{"formula": "MnNi3", "sg": "Pmmn", "xc": "r2SCAN meta-GGA", "resistivity × MFP, worst axis [×10⁻¹⁶ Ω m²]": 10.5, "degree of transport spin polarisation [%]": 65}
{"formula": "Ba2Zn4SnGe3", "sg": "P-4m2", "xc": "r2SCAN meta-GGA", "resistivity × MFP, worst axis [×10⁻¹⁶ Ω m²]": 189}